Calculated properties

crystal; system; method; activation barrier from the adsorbed reactant [eV]; reverse activation barrier from the separately adsorbed products [eV]
O₂* splitting into 2 O* on Rh(111) precovered with 2.5 Me-amd per nm²; 1.57 nm² cell, Me-amd: N,N'-dimethylacetamidinate; RPBE//rev-vdW-DF2; 0.11; 2.52